(010) Ra2AuO3 surface (Immm, #71), 8.9 Å film by HSE06 (remark: doubtful: it includes the strain energy of another functional's geometry) => surface energy 0.23 J/m²
Li4UO5 (I4/m), (110) surface, 14.2 Å film by PBEsol+SOC => ionization potential 5.16 eV
(11-20) Co3Ni2Ag surface (P-6m2, #187), 7.6 Å film by BEEF-vdW => work function 4.52 eV
In8P6AsSb (Pm, #6), neutral phosphorus vacancy (site 6 of 6), 32-atom cell, from the pure elements by r2SCAN => formation energy 2.55 eV
(110) Cs2GeBr6 surface (Fm-3m, #225), 11.3 Å film by PET-OMat-S (machine-learned potential) => surface energy 0.06 J/m²
Ti4AuZn (P4/mmm, #123), zirconium at the titanium position (next to 8 Ti and 4 Zn), 1 in 16 by rVV10 => density of states within about 0.4 eV of the Fermi level 0.813 states/eV per atom
ZnSbTe2Cl (C2/m, #12) by PET-MAD-S 1.6 (machine-learned potential) => shear modulus (Hill average) 9.83 GPa, Young's modulus (Hill average) 25.94 GPa, highest zone-centre vibration of the computed cell 213.8 cm⁻¹, Poisson's ratio (Hill average) 0.320, longitudinal speed of sound in a polycrystal 2.617 km/s, transverse speed of sound in a polycrystal 1.347 km/s
Na2HgSe2 (I4/mmm, #139), lead at the sodium position, 1 in 10 by HSE06 => calculated widest gap near the Fermi level 1.125 eV, calculated gap between filled and empty levels 0.425 eV, net spin moment of the cell 1 μB, largest spin moment on one atom 0.185 μB
HgZn4SeTe4 (Cm, #8) by Stillinger-Weber (force field) => shear modulus (Hill average) 21.82 GPa, Young's modulus (Hill average) 58.05 GPa, Poisson's ratio (Hill average) 0.331, longitudinal speed of sound in a polycrystal 3.726 km/s, transverse speed of sound in a polycrystal 1.875 km/s, elastic Debye temperature 205.8 K
(010) ScNiGa2 surface (Cmcm, #63), 14.2 Å film by PBEsol => surface energy 1.53 J/m²
SrRhGe2Si (I4mm, #107), neutral silicon on the germanium site, 25-atom cell by HSE06 => density of states within about 0.4 eV of the Fermi level 0.312 states/eV per atom
Ru3Ga (P63/mmc, #194) by MS-B86bl => volume 13.7 Å³ per atom
(10-10) Mo2Zn surface (P-3m1, #164), 7.7 Å film by HSE06 => work function 3.68 eV
CaIn3 (P63/mmc, #194), neutral calcium on the indium site, 24-atom cell by HSE06 => density of states within about 0.4 eV of the Fermi level 0.449 states/eV per atom
AlB6N4P3 (R3m, #160) by HSE06 (remark: doubtful: it includes the strain energy of another functional's geometry) => formation energy -0.50 eV per atom
Pb6Sn2TeS3Se4 (Cm) by r2SCAN => mean electron effective mass 0.19 electron masses
CaRuPtSi2 (I-4m2, #119), neutral calcium on the platinum site, 25-atom cell by r2SCAN => density of states within about 0.4 eV of the Fermi level 0.432 states/eV per atom
(110) TaMo surface (P4mm, #99), 6.8 Å film by r²SCAN+SOC (remark: doubtful: it includes the strain energy of another functional's geometry) => surface energy 3.02 J/m²
Ca4PdIn (C2/c), (110) surface, 14.5 Å film by r2SCAN => mean distance to the nearest neighbour 3.058 Å, distance between the film's outermost nuclei 12.46 Å, shortest distance between two atoms 2.840 Å
CoIrGe2 (P21) by HSE06 => density of states within about 0.4 eV of the Fermi level 0.216 states/eV per atom
ZrSn2Se6, neutral selenium on the tin site in a sheet, 36-atom cell by HSE06 (remark: doubtful) => calculated widest gap near the Fermi level 1.107 eV, calculated gap between filled and empty levels 1.107 eV
In3AlP2Sb2 (Amm2, #38), sulfur at the phosphorus position, 8.33% S by HSE06 => calculated widest gap near the Fermi level 0.513 eV, calculated gap between filled and empty levels 0.000 eV
TaSe2 (P-6m2), V substituting for Ta (site 1 of 3), 1 in 12 by PBEsol => density of states within about 0.4 eV of the Fermi level 0.626 states/eV per atom, spin polarisation near the Fermi level -1.22 %, net spin moment of the cell 2.425 μB, largest spin moment on one atom 1.688 μB
Hf4GaC2Se (P-6m2, #187) by r²SCAN+SOC => density of states within about 0.4 eV of the Fermi level 0.234 states/eV per atom